1. Rh(CH2CHCH2)(CO)2(a) → Rh(CO)2(a) + CH2CHCH2(a) on oxygen-precovered rhodium (111) at 7.9 O nm⁻², A = 1.01 nm²: harmonic transition-state theory on RPBE//rev-vdW-DF2 (remark: the layer rearranges into a higher form than its reference, and a lower one may exist; the search may have missed a lower arrangement of the layer; DFT didn't follow the whole path; may be too fast, as any rise to the separated fragments isn't counted) log10 of the forward rate constant in s⁻¹ (200 °C) -11.8, log10 of the forward rate constant in s⁻¹ (300 °C) -7.6, log10 of the forward rate constant in s⁻¹ (400 °C) -4.7, log10 of the reaction probability per collision from the gas (300 °C, if the layer doesn't block it) -26.7